First-principles data

compound & symmetry & system & functional & remark & result \\
\hline
TaCrN2 & No. 156 & - & PBEsol & - & average DOS within approximately ±0.4 eV of the Fermi level 0.549 states/eV per atom; DOS spin polarization near E_F -10.81 %; maximum site-projected spin moment 1.121 μB \\
C15 ZrMo2 & - & - & WC & - & average DOS within approximately ±0.4 eV of the Fermi level 0.644 states/eV per atom \\
Hf2ZrCN2 & No. 156 & neutral antisite Hf on the Zr sublattice, 24-atom cell & r²SCAN+SOC & - & average DOS within approximately ±0.4 eV of the Fermi level 0.272 states/eV per atom \\
NiPtCo2Al8 & No. 89 & - & r2SCAN & - & average DOS within approximately ±0.4 eV of the Fermi level 0.443 states/eV per atom; formation energy referenced to the I422 phases of PtCoAl4 and NiCoAl4 -2.727 meV atom⁻¹ \\
TiVGe2Si2 & No. 22 & - & PBEsol & - & average DOS within approximately ±0.4 eV of the Fermi level 0.383 states/eV per atom \\
C14 Be2Cr & - & - & vdW-DF-cx & doubtful & average DOS within approximately ±0.4 eV of the Fermi level 0.367 states/eV per atom \\
ordered Sn0.25Si0.25Ge0.5SSe & No. 6 & - & LDA & - & average DOS within approximately ±0.4 eV of the Fermi level 0.177 states/eV per atom \\
NbWMo2S8 & Pmm2 & - & PBE+D3(BJ) & doubtful & average DOS within approximately ±0.4 eV of the Fermi level 0.241 states/eV per atom \\
Ge2Si3C3Sn2 & No. 156 & - & PBE & - & average DOS within approximately ±0.4 eV of the Fermi level 0.073 states/eV per atom \\
Si2CGe & Pmm2 & O substituting for C, 1 in 8 & TPSS & - & average DOS within approximately ±0.4 eV of the Fermi level 0.088 states/eV per atom \\
ordered WSi1.5Ge0.5 & No. 38 & - & r2SCAN & - & average DOS within approximately ±0.4 eV of the Fermi level 0.125 states/eV per atom \\
NiTeSe & No. 156 & - & PBEsol & - & average DOS within approximately ±0.4 eV of the Fermi level 0.478 states/eV per atom \\
ordered Zr0.5Ti1.5Te2P & - & neutral Ti vacancy (site 3 of 3) in a sheet, 20-atom cell & PBEsol & - & average DOS within approximately ±0.4 eV of the Fermi level 0.532 states/eV per atom \\
GaAl4 & P-1 & neutral Al vacancy (next to 9 Al and 3 Ga), 35-atom cell & PBEsol & - & average DOS within approximately ±0.4 eV of the Fermi level 0.400 states/eV per atom \\
palladium & - & Cu substitutional, 12.5% Cu & LDA+SOC & - & average DOS within approximately ±0.4 eV of the Fermi level 1.302 states/eV per atom \\
Mg3Zr3Tl2 & No. 38 & Nb atom occupying a Zr lattice site (site 1 of 2), 16.7% Nb & PBE & - & average DOS within approximately ±0.4 eV of the Fermi level 0.664 states/eV per atom \\
LiNi2Tl & No. 194 & Cd atom occupying a Li lattice site, 1 in 6 & PBEsol & - & average DOS within approximately ±0.4 eV of the Fermi level 0.720 states/eV per atom \\
NbMoSe4 & Cm & neutral Nb vacancy, 36-atom cell & PBE+D3(BJ) & - & average DOS within approximately ±0.4 eV of the Fermi level 0.531 states/eV per atom \\
ordered WS0.75Te1.25 & No. 6 & - & LDA & - & average DOS within approximately ±0.4 eV of the Fermi level 0.293 states/eV per atom \\
Na & R-3m & - & PW91 & - & average DOS within approximately ±0.4 eV of the Fermi level 0.472 states/eV per atom \\
iron & No. 225 & neutral single vacancy, 27-atom cell & LDA & - & average DOS within approximately ±0.4 eV of the Fermi level 1.640 states/eV per atom; net magnetic moment of the simulation cell (spin only) 0.051 μB; maximum site-projected spin moment 0.017 μB \\
HfPtSe2Te2 & No. 156 & neutral Pt vacancy, 24-atom cell & r²SCAN+rVV10 & - & average DOS within approximately ±0.4 eV of the Fermi level 0.437 states/eV per atom \\
rock-salt zirconium nitride & No. 225 & Pb atom occupying a Zr lattice site, 1 in 16 & AM05 & - & average DOS within approximately ±0.4 eV of the Fermi level 0.308 states/eV per atom \\
SrPdPt & No. 74 & - & r2SCAN & - & average DOS within approximately ±0.4 eV of the Fermi level 0.471 states/eV per atom; formation energy referenced to the Fd-3m phases of SrPt2 and SrPd2 -10.72 meV atom⁻¹ \\
FeCo3PtNi3 & No. 25 & - & r2SCAN & - & average DOS within approximately ±0.4 eV of the Fermi level 0.893 states/eV per atom; DOS spin polarization near E_F -69.71 %; maximum site-projected spin moment 2.993 μB \\
SnSiGe2 & P3m1 & Sb substituting for Sn, 1 in 9 & LDA & - & average DOS within approximately ±0.4 eV of the Fermi level 0.136 states/eV per atom \\
VTi3Si4 & No. 47 & Zr atom occupying a Ti lattice site (site 3 of 3), 1 in 12 & r2SCAN & - & average DOS within approximately ±0.4 eV of the Fermi level 0.576 states/eV per atom \\
rock-salt HfC & Fm-3m & Sc substituting for Hf, 1 in 16 & LDA & - & average DOS within approximately ±0.4 eV of the Fermi level 0.151 states/eV per atom \\
A15 Mo3Ga & - & Li atom occupying a Ga lattice site, 1 in 8 & r2SCAN & doubtful: the average over energy may be far from the value at the Fermi level itself, and can even change the other way & average DOS within approximately ±0.4 eV of the Fermi level 0.407 states/eV per atom \\
SnPtSSe3 & No. 156 & neutral S vacancy, 24-atom cell & PBE+D3(BJ) & - & average DOS within approximately ±0.4 eV of the Fermi level 0.205 states/eV per atom \\
TiRuIr2O8 & Cmm2 & neutral N interstitial, 24-atom cell & PBE & - & average DOS within approximately ±0.4 eV of the Fermi level 0.457 states/eV per atom \\
Y2AlSi2 & No. 71 & - & PBE & - & average DOS within approximately ±0.4 eV of the Fermi level 0.440 states/eV per atom \\